DFT results

Q: What does r²SCAN, against HSE06's band edges give for interstitial chlorine (Cl$_\text{i}$) in AgGeSiP$_{3}$ (Cm, No. 8)?
A: The donor ionization energy ΔE$_{D}$ from the conduction band edge is 0.28 eV, the acceptor ionization energy ΔE$_{A}$ from the valence band edge is 0.22 eV and the ionization energy of the deepest defect level, measured from the nearer band edge is 0.09 eV.

Q: What does r²SCAN, against HSE06's band edges give for tungsten on the tantalum site (WTa) in M'-yttrium tantalate (P2/c, No. 13)?
A: The donor ionization energy ΔE$_{D}$ from the conduction band edge is 1.83 eV, the acceptor ionization energy ΔE$_{A}$ from the valence band edge is 4.72 eV, the ionization energy of the deepest defect level, measured from the nearer band edge is 1.83 eV, the defect-related photoluminescence (PL) peak energy is 2.99 eV and the defect capture barrier E$_{b}$ (classical) is 2.63 eV.

Task: estimate the r²SCAN, against HSE06's band edges result for lithium on the aluminum site (LiAl) in ZnAlPS (R3m, No. 160).
Answer: donor ionization energy ΔE$_{D}$ from the conduction band edge 2.70 eV and ionization energy of the deepest defect level, measured from the nearer band edge 1.46 eV

Q: What does r²SCAN+rVV10, against HSE06's band edges give for interstitial nickel (Ni$_\text{i}$) in Ag$_{2}$HgGeTe$_{3}$S (Cm, No. 8)?
A: The donor ionization energy ΔE$_{D}$ from the conduction band edge is 0.36 eV and the ionization energy of the deepest defect level, measured from the nearer band edge is 0.36 eV.

Q: What does r²SCAN, against HSE06's band edges give for interstitial H in Zn4SeS3 (R3m)?
A: The donor ionization energy ΔE$_{D}$ from the conduction band edge is 1.09 eV, the ionization energy of the deepest defect level, measured from the nearer band edge is 1.09 eV, the acceptor ionization energy ΔE$_{A}$ from the valence band edge is 1.63 eV and the ΔE$_{form}$(H_i, q = +1) at the VBM is 0.84 eV.

Task: estimate the r²SCAN, against HSE06's band edges result for silicon on the sulfur site (SiS) in tetragonal indium(III) sulfide.
Answer: donor ionization energy ΔE$_{D}$ from the conduction band edge 0.24 eV

Q: What does a hydrogen-like model (on r²SCAN's band mass) give for fluorine on the oxygen site (FO) in anatase titanium dioxide (I4$_{1}$/amd, No. 141) (remark: a hydrogen-like estimate)?
A: The donor ionization energy ΔE$_{D}$ from the conduction band edge is 0.00 eV and the ionization energy of the deepest defect level, measured from the nearer band edge is 0.00 eV.

Q: What does r²SCAN, against HSE06's band edges give for interstitial hydrogen (H$_\text{i}$) in Fe$_{3}$Al$_{2}$Si$_{3}$ (P$\bar{1}$, No. 2)?
A: The donor ionization energy ΔE$_{D}$ from the conduction band edge is 0.55 eV, the ionization energy of the deepest defect level, measured from the nearer band edge is 0.45 eV and the ΔE$_{form}$(H_i, q = +1) at the VBM is 1.00 eV.

Q: What does r²SCAN, against HSE06's band edges give for chromium on the indium site (CrIn) in Cu$_{2}$ZnIn$_{2}$S$_{5}$ (Cm, No. 8)?
A: The donor ionization energy ΔE$_{D}$ from the conduction band edge is 0.95 eV, the acceptor ionization energy ΔE$_{A}$ from the valence band edge is 0.78 eV, the ionization energy of the deepest defect level, measured from the nearer band edge is 0.38 eV, the defect-related photoluminescence (PL) peak energy is 0.63 eV and the defect capture barrier E$_{b}$ (classical) is 0.66 eV.

Task: estimate the r²SCAN, against HSE06's band edges result for Rh on Ti's site in Bi2Ti4O11 (C2/m).
Answer: donor ionization energy ΔE$_{D}$ from the conduction band edge 2.26 eV, acceptor ionization energy ΔE$_{A}$ from the valence band edge 1.51 eV and ionization energy of the deepest defect level, measured from the nearer band edge 1.51 eV

Q: What does r²SCAN, against HSE06's band edges give for sodium on the barium site (NaBa) in BaCa$_{2}$O$_{3}$ (P$\bar{3}$m1, No. 164)?
A: The donor ionization energy ΔE$_{D}$ from the conduction band edge is 3.36 eV, the acceptor ionization energy ΔE$_{A}$ from the valence band edge is 0.58 eV and the ionization energy of the deepest defect level, measured from the nearer band edge is 0.58 eV.

Q: What does r²SCAN, against HSE06's band edges give for O vacancy in Ba4ZrO6 (R-3c)?
A: The donor ionization energy ΔE$_{D}$ from the conduction band edge is 0.76 eV and the ionization energy of the deepest defect level, measured from the nearer band edge is 1.81 eV.

Q: What does r²SCAN, against HSE06's band edges give for scandium on the gallium site (ScGa) in InGa$_{3}$O$_{6}$ (P$\bar{1}$, No. 2)?
A: The donor ionization energy ΔE$_{D}$ from the conduction band edge is 3.06 eV and the ionization energy of the deepest defect level, measured from the nearer band edge is 0.70 eV.

Q: What does r²SCAN, against HSE06's band edges give for platinum on the boron site (PtB) in zinc-blende boron phosphide?
A: The donor ionization energy ΔE$_{D}$ from the conduction band edge is 0.98 eV, the acceptor ionization energy ΔE$_{A}$ from the valence band edge is 1.63 eV and the ionization energy of the deepest defect level, measured from the nearer band edge is 0.98 eV.

Q: What does r²SCAN, against HSE06's band edges give for interstitial copper (Cu$_\text{i}$) in AgZn$_{3}$InS$_{5}$ (P1, No. 1)?
A: The donor ionization energy ΔE$_{D}$ from the conduction band edge is 0.10 eV, the acceptor ionization energy ΔE$_{A}$ from the valence band edge is 2.30 eV and the ionization energy of the deepest defect level, measured from the nearer band edge is 0.10 eV.

Task: estimate the r²SCAN, against HSE06's band edges result for Ni on Zr's site in monoclinic ZrO2 (P21/c).
Answer: donor ionization energy ΔE$_{D}$ from the conduction band edge 4.31 eV, acceptor ionization energy ΔE$_{A}$ from the valence band edge 1.52 eV and ionization energy of the deepest defect level, measured from the nearer band edge 1.88 eV

Task: estimate the a hydrogen-like model (on r²SCAN's band mass) result for interstitial hydrogen (H$_\text{i}$) in palladium(II) selenide (P4$_{2}$/mbc, No. 135) (remark: a hydrogen-like estimate).
Answer: donor ionization energy ΔE$_{D}$ from the conduction band edge 0.01 eV and ionization energy of the deepest defect level, measured from the nearer band edge 0.01 eV

Task: estimate the r²SCAN, against HSE06's band edges result for tin on the titanium site (SnTi) in TiSi$_{2}$O$_{6}$ (C2/c, No. 15).
Answer: donor ionization energy ΔE$_{D}$ from the conduction band edge 4.27 eV and ionization energy of the deepest defect level, measured from the nearer band edge 0.94 eV

Task: estimate the a hydrogen-like model (on r²SCAN+rVV10's band mass) result for indium on the cadmium site (InCd) in Cd$_{7}$ZnTe$_{8}$ (F$\bar{4}$3m, No. 216) (remark: a hydrogen-like estimate).
Answer: donor ionization energy ΔE$_{D}$ from the conduction band edge 0.01 eV and ionization energy of the deepest defect level, measured from the nearer band edge 0.01 eV

Task: estimate the a hydrogen-like model (on r²SCAN's band mass) result for interstitial chlorine (Cl$_\text{i}$) in YSc$_{2}$N$_{3}$ (P$\bar{3}$m1, No. 164) (remark: a hydrogen-like estimate).
Answer: donor ionization energy ΔE$_{D}$ from the conduction band edge 0.00 eV and ionization energy of the deepest defect level, measured from the nearer band edge 0.00 eV

Q: What does r²SCAN, against HSE06's band edges give for a substitutional lithium impurity (LiB) in boron (Pnnm, No. 58)?
A: The donor ionization energy ΔE$_{D}$ from the conduction band edge is 0.49 eV, the acceptor ionization energy ΔE$_{A}$ from the valence band edge is 1.98 eV and the ionization energy of the deepest defect level, measured from the nearer band edge is 0.51 eV.

Task: estimate the r²SCAN+rVV10, against HSE06's band edges result for interstitial nickel (Ni$_\text{i}$) in As$_{2}$Se$_{2}$S (C2/m, No. 12).
Answer: donor ionization energy ΔE$_{D}$ from the conduction band edge 0.66 eV and ionization energy of the deepest defect level, measured from the nearer band edge 0.45 eV

Task: estimate the r²SCAN+rVV10, against HSE06's band edges result for lead on the selenium site (PbSe) in Ge$_{4}$SeS$_{3}$ (P$\bar{1}$, No. 2).
Answer: donor ionization energy ΔE$_{D}$ from the conduction band edge 1.29 eV, acceptor ionization energy ΔE$_{A}$ from the valence band edge 0.98 eV, ionization energy of the deepest defect level, measured from the nearer band edge 0.65 eV, defect-related photoluminescence (PL) peak energy 0.75 eV and defect capture barrier E$_{b}$ (classical) 0.61 eV

Q: What does r²SCAN, against HSE06's band edges give for rhodium on the silicon site (RhSi) in wurtzite silicon carbide?
A: The donor ionization energy ΔE$_{D}$ from the conduction band edge is 1.47 eV, the acceptor ionization energy ΔE$_{A}$ from the valence band edge is 2.23 eV and the ionization energy of the deepest defect level, measured from the nearer band edge is 1.47 eV.